Within DFT-PBEsol, a neutral vacancy on the N sublattice (next to 3 Al) in hexagonal Al3V3N8 (aluminum vanadium nitride) (No. 174) (periodic cell with 28 atoms) is found to have a mean radial displacement of the defect's first coordination shell (positive outward) of -0.062 Å and a displacement d_max of the most displaced host atom of 0.088 Å. Within DFT-PBEsol, a neutral vacancy on the Ta sublattice (next to 4 As and 2 P) in orthorhombic Ta2AsP (No. 44) (periodic cell with 36 atoms) is found to have a mean radial displacement of the defect's first coordination shell (positive outward) of -0.077 Å and a displacement d_max of the most displaced host atom of 0.095 Å. Within DFT (r2SCAN), a neutral Li vacancy (13-fold site) in Li2Si (R-3m) (24-atom cell) is found to have a mean radial displacement of the defect's first coordination shell (positive outward) of -0.041 Å and a displacement d_max of the most displaced host atom of 0.189 Å. A neutral vacancy on the Al sublattice in hexagonal titanium monoaluminide (TiAl) (No. 187) (periodic cell with 36 atoms) was studied in DFT-PBEsol, where its mean radial displacement of the defect's first coordination shell (positive outward) equals 0.010 Å and its displacement d_max of the most displaced host atom equals 0.018 Å. A neutral Sb-on-Al antisite in rhombohedral GaAlPSb (No. 160) (periodic cell with 28 atoms) was studied in DFT-PBEsol, where its mean radial displacement of the defect's first coordination shell (positive outward) equals 0.282 Å and its displacement d_max of the most displaced host atom equals 0.830 Å. A neutral vacancy on the Se sublattice in trigonal WMoS3Se (No. 156) (periodic cell with 24 atoms) was studied in PBE+D3(BJ), where its mean radial displacement of the defect's first coordination shell (positive outward) equals -0.063 Å and its displacement d_max of the most displaced host atom equals 0.081 Å. Within DFT (r2SCAN), a neutral As-on-P antisite (site 6 of 6) in Al5InGa2P6As2 (P1) (32-atom cell) is found to have a mean radial displacement of the defect's first coordination shell (positive outward) of 0.057 Å and a displacement d_max of the most displaced host atom of 0.061 Å. A neutral Ge vacancy (site 3 of 3) in SiGe (Cm) (32-atom cell) was studied in DFT-PBEsol, where its mean radial displacement of the defect's first coordination shell (positive outward) equals -0.320 Å and its displacement d_max of the most displaced host atom equals 0.490 Å. Within DFT-PBEsol, a neutral vacancy on the Bi sublattice in rock-salt yttrium monobismuthide (No. 225) (periodic cell with 32 atoms) is found to have a mean radial displacement of the defect's first coordination shell (positive outward) of 0.014 Å and a displacement d_max of the most displaced host atom of 0.018 Å. A neutral Si vacancy (next to 2 Ge, 3 Si and 5 W) in W3Ge2Si4 (Fmm2) (27-atom cell) was studied in DFT-PBE, where its mean radial displacement of the defect's first coordination shell (positive outward) equals -0.007 Å and its displacement d_max of the most displaced host atom equals 0.153 Å. A neutral vacancy on the Mo sublattice (site 1 of 2) in hexagonal molybdenum mononitride (MoN) (No. 194) (biaxially strained by -1% in the (0001) plane, cell of 32 atoms) was studied in DFT-PBE, where its mean radial displacement of the defect's first coordination shell (positive outward) equals 0.025 Å and its displacement d_max of the most displaced host atom equals 0.179 Å. A neutral N vacancy (site 5 of 6) in W3Mo5N8 (Cm) (32-atom cell) was studied in DFT (r2SCAN), where its mean radial displacement of the defect's first coordination shell (positive outward) equals 0.019 Å and its displacement d_max of the most displaced host atom equals 0.156 Å. Within DFT-PBE, a neutral vacancy on the N sublattice in trigonal GaAlNAs (No. 156) (periodic cell with 36 atoms) is found to have a mean radial displacement of the defect's first coordination shell (positive outward) of -0.875 Å and a displacement d_max of the most displaced host atom of 0.875 Å. Within DFT-PBEsol, a neutral Li-on-Mg antisite in hexagonal intermetallic Li3Mg3Hg2 (No. 187) (periodic cell with 24 atoms) is found to have a mean radial displacement of the defect's first coordination shell (positive outward) of -0.030 Å and a displacement d_max of the most displaced host atom of 0.074 Å. Within DFT-PBEsol, a neutral As-on-Al antisite in orthorhombic Ti2Pt2AlAs (titanium platinum aluminum arsenide) (No. 31) (periodic cell with 24 atoms) is found to have a mean radial displacement of the defect's first coordination shell (positive outward) of 0.002 Å and a displacement d_max of the most displaced host atom of 0.087 Å. Within DFT-PBEsol, a neutral vacancy on the Ni sublattice in hexagonal nickel monotelluride (biaxially strained by +0.5% in the (0001) plane, cell of 32 atoms) is found to have a mean radial displacement of the defect's first coordination shell (positive outward) of -0.004 Å and a displacement d_max of the most displaced host atom of 0.047 Å. Within PBE+D3(BJ), a neutral Ga-on-Te antisite in trigonal Ga4TeSeS2 (No. 156) (periodic cell with 32 atoms) is found to have a mean radial displacement of the defect's first coordination shell (positive outward) of -0.227 Å and a displacement d_max of the most displaced host atom of 0.312 Å. Within DFT-PBEsol, a neutral Al vacancy (11-fold site) in delta-Pd2Al3 (P-3m1) (30-atom cell) is found to have a mean radial displacement of the defect's first coordination shell (positive outward) of -0.029 Å and a displacement d_max of the most displaced host atom of 0.106 Å. A neutral Zn vacancy (3-fold site) in Zn2NCl (P3m1) (under +2% of biaxial strain in the (0001) plane (on the ordered crystal's own axes), 36-atom cell) was studied in PBE+D3(BJ), where its mean radial displacement of the defect's first coordination shell (positive outward) equals 0.332 Å and its displacement d_max of the most displaced host atom equals 0.335 Å. Within DFT-PBEsol, a neutral vacancy on the B sublattice (site 1 of 2) in hexagonal VReB4 (vanadium rhenium boride) (No. 187) (periodic cell with 24 atoms) is found to have a mean radial displacement of the defect's first coordination shell (positive outward) of 0.253 Å and a displacement d_max of the most displaced host atom of 0.265 Å. A neutral monovacancy (site 2 of 2) in dhcp aluminium (periodic cell with 48 atoms) was studied in DFT (r2SCAN), where its mean radial displacement of the defect's first coordination shell (positive outward) equals -0.031 Å and its displacement d_max of the most displaced host atom equals 0.037 Å. A neutral vacancy on the Ag sublattice in cubic intermetallic Ag3Zn (No. 221) (periodic cell with 32 atoms) was studied in DFT-PBEsol, where its mean radial displacement of the defect's first coordination shell (positive outward) equals -0.049 Å and its displacement d_max of the most displaced host atom equals 0.070 Å. A neutral vacancy on the Ta sublattice in monoclinic TaWSi4 (tantalum tungsten silicide) (No. 12) (periodic cell with 36 atoms) was studied in DFT-PBE, where its mean radial displacement of the defect's first coordination shell (positive outward) equals -0.064 Å and its displacement d_max of the most displaced host atom equals 0.108 Å. A neutral vacancy on the As sublattice in tetragonal In2PAs (No. 115) (periodic cell with 32 atoms) was studied in DFT-PBEsol, where its mean radial displacement of the defect's first coordination shell (positive outward) equals -0.347 Å and its displacement d_max of the most displaced host atom equals 0.469 Å. Within DFT (r2SCAN), a neutral As-on-Sb antisite in tetragonal Al3As2Sb (No. 119) (periodic cell with 30 atoms) is found to have a mean radial displacement of the defect's first coordination shell (positive outward) of -0.145 Å and a displacement d_max of the most displaced host atom of 0.146 Å. Within DFT-PBEsol, a neutral vacancy on the La sublattice in orthorhombic lanthanum scandium oxide (periodic cell with 40 atoms) is found to have a mean radial displacement of the defect's first coordination shell (positive outward) of 0.294 Å and a displacement d_max of the most displaced host atom of 0.516 Å. A neutral vacancy on the C sublattice in rhombohedral Ti2CN (No. 166) (periodic cell with 28 atoms) was studied in DFT-PBEsol, where its mean radial displacement of the defect's first coordination shell (positive outward) equals 0.105 Å and its displacement d_max of the most displaced host atom equals 0.108 Å. A neutral vacancy on the Al sublattice in wurtzite aluminium nitride (biaxially strained by +2.4% in the (0001) plane, cell of 48 atoms) was studied in DFT-PBEsol, where its mean radial displacement of the defect's first coordination shell (positive outward) equals 0.231 Å and its displacement d_max of the most displaced host atom equals 0.255 Å. A neutral Ag-on-Cr antisite in rhombohedral silver chromium diselenide (AgCrSe2) (No. 160) (biaxially strained by +1% in the (0001) plane, cell of 28 atoms) was studied in DFT-PBE, where its mean radial displacement of the defect's first coordination shell (positive outward) equals 0.171 Å and its displacement d_max of the most displaced host atom equals 0.800 Å. A neutral vacancy on the Hg sublattice (site 2 of 3) in trigonal CdHgS2 (cadmium mercury sulfide) (No. 156) (periodic cell with 36 atoms) was studied in DFT-PBEsol, where its mean radial displacement of the defect's first coordination shell (positive outward) equals -0.147 Å and its displacement d_max of the most displaced host atom equals 0.194 Å. A neutral vacancy on the Ga sublattice (site 2 of 3) in rhombohedral Ga3Al2As5 (gallium aluminum arsenide) (No. 160) (periodic cell with 40 atoms) was studied in DFT-PBE, where its mean radial displacement of the defect's first coordination shell (positive outward) equals -0.189 Å and its displacement d_max of the most displaced host atom equals 0.284 Å. Within DFT-PBEsol, a neutral Al vacancy in ScInAlN3 (P3m1) (24-atom cell) is found to have a mean radial displacement of the defect's first coordination shell (positive outward) of 0.142 Å and a displacement d_max of the most displaced host atom of 0.171 Å.